Simulation summary

| crystal | space group | system | functional | largest shift of a host atom [Å] |
|---|---|---|---|---|
| WO₃ | Pm-3m | neutral argon interstitial, 32-atom cell | DFT-r2SCAN | 0.051 |